Simulation summary

According to rev-vdW-DF2, the reaction CH3NH* → CH3N* + H* on Al/Cu-terminated η2-CuAl(001) (axes b < c < a) has a N-H separation at the saddle point for the dissociating bond of 1.69 Å, a modulus of the imaginary harmonic frequency of the transition structure on a rigid slab of 1043 cm-1, a net Bader charge of the adsorbate at the transition state of -1.47 e and a ZPVE correction to the forward barrier height of -0.25 eV. According to rev-vdW-DF2, NHN* → N2* + H* on Pt(111) (remark: the saddle is mainly another motion than the bond's breaking) has a N-H separation at the saddle point for the dissociating bond of 1.05 Å, a modulus of the imaginary harmonic frequency of the transition structure on a rigid slab of 108 cm-1, a net Bader charge of the adsorbate at the transition state of -0.07 e and a ZPVE correction to the forward barrier height of -0.06 eV. At the rev-vdW-DF2 level, the reaction Hf(N(CH3)2)3(NH2)* → Hf(N(CH3)2)3(NH)* + H* on Hf/N-terminated HfN(100) shows a N-H separation at the saddle point for the dissociating bond of 1.47 Å, a modulus of the imaginary harmonic frequency of the transition structure on a rigid slab of 1366 cm-1, a net Bader charge of the adsorbate at the transition state of -1.07 e and a ZPVE correction to the forward barrier height of -0.21 eV.